Computed values

1. bare (110)-oriented molybdenum surface, ordered monolayer of the thiol C11H22S (R-SH → RS* + ½ H2, R = undec-10-enyl): r2SCAN+rVV10 on rev-vdW-DF2 geometries (remark: not checked against measurements; a small difference, which magnifies errors) reaction energy per added molecule (on going from 3.58 to 4.09 per nm², negative if favourable) -3.6 eV, reaction energy per added molecule (on going from 4.09 to 4.77 per nm², negative if favourable) -3.4 eV
2. (0001)-oriented alpha-quartz SiO2 substrate with 9.7 geminal surface hydroxyls per nm², ordered monolayer of the silanetriol C2H8O3Si (O-H* + R-Si(OH)3 → O-Si(OH)2R* + H2O, R = ethyl): optB88-vdW on rev-vdW-DF2 geometries (remark: not checked against measurements; the silanes aren't cross-linked; a small difference, which magnifies errors) reaction energy per added molecule (on going from 3.25 to 4.87 per nm², negative if favourable) -0.7 eV
3. W (110), bare, inhibitor layer of (dimethylamino)dimethyl(octyl)silane (bound by SiMe2(nOct)(NMe2) → SiC11H26N* + CH3*), 1.48 nm² surface unit cell: r2SCAN+rVV10 (remark: this method missed its lab check on layers' densities and losses; this form may be reached only by further steps) reaction energy per added molecule (from 0 to 0.7 per nm²) -3.66 eV, reaction energy per added molecule (from 0.7 to 1.3 per nm²) -2.85 eV, reaction energy per added molecule (from 1.3 to 2 per nm²) -1.23 eV
4. bare (111)-oriented copper surface, ordered monolayer of the thiol C11H25NS (R-SH → RS* + ½ H2, R = 11-aminoundecyl): BEEF-vdW on rev-vdW-DF2 geometries (remark: not checked against measurements; without the metal adatoms that real thiolates bind; a small difference, which magnifies errors) reaction energy per added molecule (on going from 3.64 to 4.55 per nm², negative if favourable) -2.0 eV, reaction energy per added molecule (on going from 4.55 to 5.21 per nm², negative if favourable) 0.1 eV